DFT results

compound  symmetry  functional  CIELAB a* − b*
PrRe₄Si₂  Cmmm  r²SCAN  6.4